| Compound | Symmetry | Functional | E$_{form}$ [eV/atom] |
|---|---|---|---|
| NpCuFrTe$_{3}$ | Cmcm, orthorhombic | r2SCAN+rVV10 | -1.0 |